Task: estimate the EAM (force field) result for ZrTi₄Fe₅ [P4/mmm].
Answer: lowest q = 0 optical phonon frequency ν_opt (minus sign if imaginary) 77.06 cm^-1

Q: What does r2SCAN+D3(BJ) give for Hg₂ZnS₃ (100) [Cmc2₁] (12.1 Å thick film)?
A: The surface energy is 0.37 J/m².

Task: estimate the hybrid DFT (HSE06) result for a gold atom occupying a platinum lattice site (Au_{Pt}) in La₈RuIrPt₂ [P2/m] (1 of 8 replaced).
Answer: N(E) within ~0.4 eV of EF 0.731 states/eV per atom

Task: estimate the DFT (r2SCAN) result for Ga₆Al₃As₅TeSb₃ [P31m] (middle dopant pair).
Answer: pair interaction energy E_int (negative values indicate attraction) 0.011 eV

Task: estimate the hybrid DFT (HSE06) result for BaTiS4 [C2/c].
Answer: ΔEf -1.48 eV atom⁻¹

Q: What does DFT-PBEsol give for Cr₈Ru (110) [I4/mmm] (12.1 Å thick film)?
A: The calculated VBM–CBM gap is 0.00 eV.

Q: What does r2SCAN+SOC give for a neutral Ca interstitial in Ca3LaAu4 [Im-3m] (32-atom cell, from the pure elements) (remark: doubtful: it includes the strain energy of another functional's geometry)?
A: The E_form is 2.48 eV.

Q: What does DFT-PBEsol give for Mn substituting for Pd in PdAl2 [Fm-3m] (1 in 16) (remark: doubtful)?
A: The N(E) within ~0.4 eV of EF is 0.391 states/eV per atom and the net magnetic moment of the simulation cell (spin only) is 2.658 μ_B.